formula & space group & functional & result \\
\hline
MnCo$_3$Zn & Cmcm & r2SCAN meta-GGA & mean atoms-in-molecules (AIM) charge on Mn 0.46 e; mean atoms-in-molecules (AIM) charge on Co -0.18 e; mean atoms-in-molecules (AIM) charge on Zn 0.09 e \\
PbS2 & Pnnm & r2SCAN+rVV10 & mean atoms-in-molecules (AIM) charge on Pb 1.07 e; mean atoms-in-molecules (AIM) charge on S -0.54 e \\
ThCl$_4$ & I4$_1$/amd & r2SCAN+rVV10 & mean atoms-in-molecules (AIM) charge on Th 2.64 e; mean atoms-in-molecules (AIM) charge on Cl -0.66 e \\
NiBiAs & P2$_1$/c & r2SCAN meta-GGA & mean atoms-in-molecules (AIM) charge on Ni -0.05 e; mean atoms-in-molecules (AIM) charge on Bi 0.37 e; mean atoms-in-molecules (AIM) charge on As -0.32 e \\
Ti$_{10}$CuSn$_7$ & P$\bar{3}$1m & r2SCAN meta-GGA & mean atoms-in-molecules (AIM) charge on Ti 1.07 e; mean atoms-in-molecules (AIM) charge on Cu -0.96 e; mean atoms-in-molecules (AIM) charge on Sn -1.39 e \\
ordered TiGe$_{0.5}$Si$_{1.5}$ & Pmmn & r2SCAN meta-GGA & mean atoms-in-molecules (AIM) charge on Ti 1.27 e; mean atoms-in-molecules (AIM) charge on Ge -0.88 e; mean atoms-in-molecules (AIM) charge on Si -0.55 e \\
SrCaSi & P4/nmm & r2SCAN meta-GGA & mean atoms-in-molecules (AIM) charge on Sr 1.28 e; mean atoms-in-molecules (AIM) charge on Ca 1.36 e; mean atoms-in-molecules (AIM) charge on Si -2.64 e \\
Ba3CaLa2Te6 & C2/m & r2SCAN+rVV10 & mean atoms-in-molecules (AIM) charge on Ba 1.31 e; mean atoms-in-molecules (AIM) charge on Ca 1.46 e; mean atoms-in-molecules (AIM) charge on La 1.64 e; mean atoms-in-molecules (AIM) charge on Te -1.44 e \\
La$_8$MgNi$_2$Al & Imm2 & r2SCAN meta-GGA & mean atoms-in-molecules (AIM) charge on La 0.63 e; mean atoms-in-molecules (AIM) charge on Mg -0.03 e; mean atoms-in-molecules (AIM) charge on Ni -1.64 e; mean atoms-in-molecules (AIM) charge on Al -1.71 e \\
CsAlCl4 & Pnma & r2SCAN+rVV10 & mean atoms-in-molecules (AIM) charge on Cs 0.90 e; mean atoms-in-molecules (AIM) charge on Al 2.46 e; mean atoms-in-molecules (AIM) charge on Cl -0.84 e \\
ordered KI$_{0.25}$Br$_{0.75}$ & Cmmm & r2SCAN+rVV10 & mean atoms-in-molecules (AIM) charge on K 0.84 e; mean atoms-in-molecules (AIM) charge on I -0.81 e; mean atoms-in-molecules (AIM) charge on Br -0.84 e \\
CuMnSe4 & P21/c & r2SCAN meta-GGA & mean atoms-in-molecules (AIM) charge on Cu 0.55 e; mean atoms-in-molecules (AIM) charge on Mn 1.15 e; mean atoms-in-molecules (AIM) charge on Se -0.42 e \\
Ru₂NdGe₂ & I4/mmm & r2SCAN meta-GGA & mean atoms-in-molecules (AIM) charge on Nd 1.64 e; mean atoms-in-molecules (AIM) charge on Ru -0.61 e; mean atoms-in-molecules (AIM) charge on Ge -0.21 e \\
Rh$_2$NbSi & P4/mmm & r2SCAN meta-GGA & mean atoms-in-molecules (AIM) charge on Rh -1.01 e; mean atoms-in-molecules (AIM) charge on Nb 0.98 e; mean atoms-in-molecules (AIM) charge on Si 1.04 e \\
eulytite-type Bi$_4$Ge$_3$O$_{12}$ & - & r2SCAN meta-GGA & mean atoms-in-molecules (AIM) charge on Bi 2.04 e; mean atoms-in-molecules (AIM) charge on Ge 2.46 e; mean atoms-in-molecules (AIM) charge on O -1.30 e \\
Ti$_2$RuB$_2$ & P4/mbm & r2SCAN meta-GGA & mean atoms-in-molecules (AIM) charge on Ti 1.53 e; mean atoms-in-molecules (AIM) charge on Ru -0.78 e; mean atoms-in-molecules (AIM) charge on B -1.15 e \\